DFT results

Crystal  Space group  System  Method  Remark  Result
MgO2V  No. 141  Sr_Mg center, substitution level 1/8  BLYP  -  cell spin magnetic moment 0.000 μB; maximum local spin moment 2.378 μB
O4TaV  No. 12  neutral Vac_Ta center, supercell size: 36 atoms  LDA+U  -  cell spin magnetic moment 7 μB; maximum local spin moment 1.698 μB
CuCoSnS4  Imma  Fe substituting for Co, 1 in 4  PBEsol  -  cell spin magnetic moment 1 μB; maximum local spin moment 0.770 μB
Ca2MnTaO6  P21/m  neutral Ca vacancy (site 2 of 2), 40-atom cell  r2SCAN  -  cell spin magnetic moment 14 μB; maximum local spin moment 3.128 μB
Hf2Se8VZr  No. 10  neutral Vac_Hf center (site 2 of 2), supercell size: 24 atoms  r²SCAN+D3(BJ)  doubtful: the run may have ended in a false, metastable or unconverged electronic or spin state  cell spin magnetic moment 2.245 μB
I4STl6  No. 128  Te_I center, substitution level 1/16  r2SCAN  -  cell spin magnetic moment 0.993 μB; maximum local spin moment 0.407 μB
ilmenite-type CuO3V  No. 148  Pb_V center, substitution level 1/8  PBEsol+U  -  cell spin magnetic moment 1 μB; maximum local spin moment 0.308 μB
Li8TeSe3O16  P2  neutral Li vacancy (site 5 of 5), 28-atom cell  mTASK  -  cell spin magnetic moment 1 μB
half-Heusler GePtTi  -  Lu_Pt center, doped with 12.5% lutetium  HLE16  -  cell spin magnetic moment 3.001 μB
Cl2H4MnO2  No. 12  Se_Cl center, substitution level 1/8  r2SCAN  not the ground state  cell spin magnetic moment 19 μB; maximum local spin moment 4.550 μB
B2O6PbZr  No. 148  Bi_Pb center, substitution level 1/7  r2SCAN  -  cell spin magnetic moment 1 μB; maximum local spin moment 0.355 μB
AgNCO  R3m  neutral H interstitial, 32-atom cell  r2SCAN  -  cell spin magnetic moment 1 μB; maximum local spin moment 0.298 μB
NaO6RuSr3  No. 167  Mn_Ru center, substitution level 1/4  PBEsol  not the ground state  cell spin magnetic moment 11 μB; maximum local spin moment 2.416 μB
CdP2Si chalcopyrite  -  Fe_Cd center, substitution level 1/10  optB88-vdW  -  cell spin magnetic moment 4 μB; maximum local spin moment 3.072 μB
CuO5Ti2  No. 15  neutral Ti_i center, supercell size: 32 atoms  LDA  -  cell spin magnetic moment 0.000 μB; maximum local spin moment 0.000 μB
CaINSr  No. 160  neutral Ca_i center, supercell size: 28 atoms  SOGGA  -  cell spin magnetic moment 1.927 μB; maximum local spin moment 0.217 μB
BaIn2Te4  No. 66  Bi_Te center (site 1 of 2), substitution level 1/16  r2SCAN  -  cell spin magnetic moment 1 μB; maximum local spin moment 0.399 μB
AsBePSn  No. 24  Bi_Sn center, substitution level 1/10  PBEsol  doubtful: the moment doesn't fit the electron count, so bands are partly filled on this k-mesh  cell spin magnetic moment 0.852 μB; maximum local spin moment 0.083 μB
B3Ga4P7  No. 8  neutral V_P center (site 6 of 7), supercell size: 42 atoms  r2SCAN  -  cell spin magnetic moment 1 μB; maximum local spin moment 0.330 μB
In2TeS4  I4/m  neutral In vacancy, 28-atom cell  SCAN  -  cell spin magnetic moment 3 μB; maximum local spin moment 0.250 μB
In2O7Si2  No. 227  Pt_In center, substitution level 1/8  LDA  -  cell spin magnetic moment 1 μB; maximum local spin moment 0.418 μB
KInBr3  P-3  Si substituting for In (site 2 of 2), 1 in 8  LDA  doubtful: the moment doesn't fit the electron count, so bands are partly filled on this k-mesh  cell spin magnetic moment 0.897 μB; maximum local spin moment 0.313 μB
Li4SSe  No. 123  N_S center, substitution level 1/4  r2SCAN  -  cell spin magnetic moment 1 μB; maximum local spin moment 0.560 μB
perovskite O3TiY  No. 62  Mg_Y center, substitution level 1/8  r2SCAN  -  cell spin magnetic moment 7 μB; maximum local spin moment 0.668 μB
alpha-PbO2-type O2Sn  -  Na_Sn center, substitution level 1/8  r2SCAN  -  cell spin magnetic moment 3 μB; maximum local spin moment 0.694 μB
K4O4Th  No. 12  neutral V_K center (5-fold site), supercell size: 27 atoms  BEEF-vdW  -  cell spin magnetic moment 1 μB; maximum local spin moment 0.135 μB
scrutinyite (O2Pb)  -  Fe_Pb center, doped with 25% iron  WC  doubtful: the moment doesn't fit the electron count, so bands are partly filled on this k-mesh  cell spin magnetic moment 2.126 μB; maximum local spin moment 1.747 μB
Cd5S4Se  No. 82  neutral V_Cd center (next to 4 S), supercell size: 30 atoms  TASK  doubtful: the moment doesn't fit the electron count, so bands are partly filled on this k-mesh  cell spin magnetic moment 1.775 μB; maximum local spin moment 0.168 μB
S7SeSn3Ti  No. 160  Bi_Sn center, substitution level 1/6  r2SCAN  doubtful  cell spin magnetic moment 0.474 μB; maximum local spin moment 0.075 μB
Mo2SnS6  P3m1  Fe substituting for Mo (site 1 of 2), 1 in 8  rVV10  doubtful: the moment doesn't fit the electron count, so bands are partly filled on this k-mesh  cell spin magnetic moment 1.249 μB; maximum local spin moment 1.170 μB
HfO2  P42/nmc  Fe substituting for Hf, 6.25% Fe  r2SCAN  -  cell spin magnetic moment 4 μB; maximum local spin moment 3.226 μB
MgO2Zn  No. 25  neutral V_Zn center (site 1 of 3), supercell size: 32 atoms  vdW-DF-cx  -  cell spin magnetic moment 2 μB; maximum local spin moment 0.417 μB